First-principles data

Pd3Ca2, slab cut parallel to the (110) plane, thickness of about 9 Å, with substitution of the outermost Ca by Ba / DFT-HSE06 / work function: 2.5 eV
Pt2RhB (100) in Pmmn, film thickness 6.9 Å / DFT-PBEsol / work function: 5.0 eV
Fe5Si (010) in Cmmm, film thickness 5.9 Å / HSEsol (remark: doubtful) / work function: 5.0 eV
Mo2ZrB4 (100) in Immm, film thickness 7.8 Å / DFT-PBEsol / work function: 4.4 eV
GaPtCoTi, slab cut parallel to the (100) plane, thickness of about 10 Å, with substitution of the outermost Ga by Al / DFT-PBEsol / work function: 4.4 eV
SnWS2Te2 in Cm, free-standing 2D crystal, 3L / HSE12s (remark: doubtful) / work function: 5.5 eV
LaBr2, Se_Br defect in a sheet, site fraction 1/24 / WC (remark: doubtful: the cells may differ in a second way, such as a distortion that only some of them made, so their differences needn't come from the stated change) / work function: 4.0 eV
Mo4W2TaTi2 (100) in C2/m, film thickness 19.1 Å / DFT-r2SCAN / work function: 4.2 eV
AlZn (100) in P4/nmm, film thickness 4.2 Å / optB88-vdW / work function: 4.4 eV
CuAg2Co2 (001) in C2/m, film thickness 5.5 Å / DFT-r2SCAN / work function: 4.3 eV
GdPdIn in P-62m, (10-10) surface, 13.1 Å film / DFT-PBEsol / work function: 3.3 eV
Cu2Pt3Mo (110) in P4/mmm, film thickness 11.7 Å / DFT-PBEsol / work function: 5.1 eV